Calculations on amorphous W4N with one W atom replaced by Nb (mean of the per-site values) with PBEsol on r²SCAN geometries (remark: not checked against measurements; a learned potential made the glass; only 2 sites gave a value; sites were chosen for an easy hop of the host's atom) yield an E_bind to an adjacent W vacancy (> 0 for attraction) of 0.16 eV and a vacancy-assisted diffusion activation energy measured from the W self-diffusion value (difference of migration barriers, less the binding to the vacancy) of -0.75 eV.
Calculations on amorphous W2N with one W atom replaced by Be (mean of the per-site values) with PBEsol on r²SCAN geometries (remark: not checked against measurements; a learned potential made the glass; only 2 sites gave a value; sites were chosen for an easy hop of the host's atom) yield an E_bind to an adjacent W vacancy (> 0 for attraction) of 0.17 eV and a vacancy-assisted diffusion activation energy measured from the W self-diffusion value (difference of migration barriers, less the binding to the vacancy) of -0.84 eV.
With PBEsol on r²SCAN geometries, we obtain for amorphous W50Si20N30 with one W atom replaced by In (mean of the per-site values) (remark: not checked against measurements; a learned potential made the glass; only 1 site gave a value; sites were chosen for an easy hop of the host's atom) an E_bind to an adjacent W vacancy (> 0 for attraction) of 0.67 eV, an energy barrier for hopping into an adjacent W vacancy of 0.13 eV and a vacancy-assisted diffusion activation energy measured from the W self-diffusion value (difference of migration barriers, less the binding to the vacancy) of -2.46 eV.
With DFT-r2SCAN, we obtain for amorphous W36Si14N50 with one W atom replaced by Pd (mean of the per-site values) (remark: not checked against measurements; a learned potential made the glass; only 1 site gave a value; sites were chosen for an easy hop of the host's atom) an E_bind to an adjacent W vacancy (> 0 for attraction) of 0.76 eV.
Calculations on amorphous W64B20N16 with one W atom replaced by Y (mean of the per-site values) with DFT-r2SCAN (remark: not checked against measurements; a learned potential made the glass; only 2 sites gave a value; sites were chosen for an easy hop of the host's atom) yield an E_bind to an adjacent W vacancy (> 0 for attraction) of 0.94 eV.
With PBEsol on r²SCAN geometries, we obtain for amorphous W36Si14N50 with one W atom replaced by Zn (mean of the per-site values) (remark: not checked against measurements; a learned potential made the glass; only 1 site gave a value; sites were chosen for an easy hop of the host's atom) an E_bind to an adjacent W vacancy (> 0 for attraction) of 0.40 eV.
Calculations on amorphous W4N with one W atom replaced by Hf (mean of the per-site values) with DFT-r2SCAN (remark: not checked against measurements; a learned potential made the glass; only 2 sites gave a value; sites were chosen for an easy hop of the host's atom) yield an E_bind to an adjacent W vacancy (> 0 for attraction) of 0.49 eV and a vacancy-assisted diffusion activation energy measured from the W self-diffusion value (difference of migration barriers, less the binding to the vacancy) of -1.42 eV.
With PBEsol on r²SCAN geometries, we obtain for amorphous W39Si23N38 with one W atom replaced by Rh (mean of the per-site values) (remark: not checked against measurements; a learned potential made the glass; only 1 site gave a value; sites were chosen for an easy hop of the host's atom) an E_bind to an adjacent W vacancy (> 0 for attraction) of 0.55 eV and a vacancy-assisted diffusion activation energy measured from the W self-diffusion value (difference of migration barriers, less the binding to the vacancy) of -0.05 eV.
Calculations on amorphous W36Si14N50 with one W atom replaced by Pt (mean of the per-site values) with DFT-r2SCAN (remark: not checked against measurements; a learned potential made the glass; only 1 site gave a value; sites were chosen for an easy hop of the host's atom) yield an E_bind to an adjacent W vacancy (> 0 for attraction) of 0.65 eV.